Calculated properties

| Compound | Space group | Theory | Remark | ΔEf [eV/atom] |
|---|---|---|---|---|
| V₅MoSi₂ | P4̄m2 | RPA@r2SCAN | doubtful: it includes the strain energy of another functional's geometry | -0.44 |